Computed values

## wurtzite AlN, silicon-for-aluminum substitution complexed with the nitrogen vacancy, net spin 0 μB at charge +2 and 1 μB at charge +1
HSE results
remark: the pair isn't bound at some charges; such values missed their lab check
lattice relaxation energy in charge state +2, starting from the relaxed structure of charge state +1: 0.89 eV
dimensionless Huang–Rhys coupling constant S for the defect relaxing in charge state +2 from its charge +1 geometry: 21
effective phonon frequency ħΩ for charge state +2 in the +2/+1 configuration coordinate diagram: 36 meV
lattice relaxation energy in charge state +1, starting from the relaxed structure of charge state +2: 0.94 eV
dimensionless Huang–Rhys coupling constant S for the defect relaxing in charge state +1 from its charge +2 geometry: 20
effective phonon frequency ħΩ for charge state +1 in the +2/+1 configuration coordinate diagram: 40 meV

## alpha-Al2O3, carbon-for-oxygen substitution complexed with the oxygen vacancy, net spin 1 μB at charge +1 and 0 μB at charge 0, in a metastable form at charge +1
r²SCAN results
remark: such values missed their lab check
lattice relaxation energy in charge state +1, starting from the relaxed structure of charge state 0: 1.25 eV
dimensionless Huang–Rhys coupling constant S for the defect relaxing in charge state +1 from its charge 0 geometry: 18
effective phonon frequency ħΩ for charge state +1 in the +1/0 configuration coordinate diagram: 58 meV
lattice relaxation energy in charge state 0, starting from the relaxed structure of charge state +1: 1.22 eV
dimensionless Huang–Rhys coupling constant S for the defect relaxing in charge state 0 from its charge +1 geometry: 18
effective phonon frequency ħΩ for charge state 0 in the +1/0 configuration coordinate diagram: 58 meV

## ferroelectric orthorhombic HfO2, native oxygen interstitial, net spin 0 μB at charge +2 and 1 μB at charge +1, in a metastable form at charge +1
HISS results
remark: a lower electronic state was found; one charge is never the lowest (negative U); such values missed their lab check
lattice relaxation energy in charge state +2, starting from the relaxed structure of charge state +1: 2.96 eV
dimensionless Huang–Rhys coupling constant S for the defect relaxing in charge state +2 from its charge +1 geometry: 44
effective phonon frequency ħΩ for charge state +2 in the +2/+1 configuration coordinate diagram: 66 meV
lattice relaxation energy in charge state +1, starting from the relaxed structure of charge state +2: 3.90 eV
dimensionless Huang–Rhys coupling constant S for the defect relaxing in charge state +1 from its charge +2 geometry: 110
effective phonon frequency ħΩ for charge state +1 in the +2/+1 configuration coordinate diagram: 35 meV

## α-quartz SiO2, tin-for-silicon substitution complexed with the silicon vacancy, net spin 0 μB at charge 0 and 1 μB at charge -1
HSE results
remark: a lower electronic state was found; the same atoms are lower as another defect; such values missed their lab check
lattice relaxation energy in charge state 0, starting from the relaxed structure of charge state -1: 2.64 eV
lattice relaxation energy in charge state -1, starting from the relaxed structure of charge state 0: 3.00 eV